Computed values

| Formula | Symmetry | Case | Functional | Remark | Result |
|---|---|---|---|---|---|
| (110) MgTiIrAl surface | No. 216 | t_film = 4.4 Å | HSE | doubtful: it includes the strain energy of another functional's geometry | surface energy 1.71 J/m² |
| cubic double perovskite Sr2AlNbO6 | - | Ru_{Al} center, on 1 of 4 sublattice sites | vdW-DF-cx | - | net spin magnetic moment per cell 1 μ_B; largest local magnetic moment (spin contribution) 0.709 μ_B |